DFT results

compound & space group & theory & strongest infrared line [cm-1] & strongest infrared line's intensity [km/mol] & total infrared intensity [km/mol] & highest polar longitudinal frequency [cm-1] \\
\hline
monoclinic LiPrO₂ & P2₁/c & r2SCAN meta-GGA & 266 & 626 & 3027 & 667 \\
monoclinic Ag₄P₂S₇ & C2/c & r2SCAN meta-GGA & 526 & 1030 & 3535 & 591 \\
monoclinic CuAs₂O₆ & C2/m & r2SCAN and HSE06 & 549 & 1735 & 6250 & 781 \\
M'-HoTaO₄ & - & r2SCAN meta-GGA & 659 & 1080 & 5770 & 833 \\
ThOS & P4/nmm & r2SCAN meta-GGA & 173 & 947 & 2942 & 580 \\
spinel Y₂CdSe₄ & - & r2SCAN+rVV10 and r2SCAN & 160 & 1557 & 2043 & 246 \\
monoclinic SrHfF₆ & P2₁/c & r2SCAN meta-GGA & 289 & 347 & 2078 & 609 \\
trigonal BaAg₂S₂ & P-3m1 & r2SCAN meta-GGA & 157 & 897 & 1396 & 243 \\
monoclinic BS₂F₃ & C2/c & r2SCAN+rVV10 and r2SCAN & 1460 & 741 & 1721 & 1513 \\
monoclinic Pt₂SnO₆ & C2/m & r2SCAN+rVV10 and r2SCAN & 535 & 1812 & 4633 & 644 \\
rhombohedral AlSiP & R3m & r2SCAN meta-GGA & 437 & 447 & 1035 & 504 \\
SrCaTi2O6 & Pmc21 & r2SCAN meta-GGA & 63 & 4120 & 18935 & 806 \\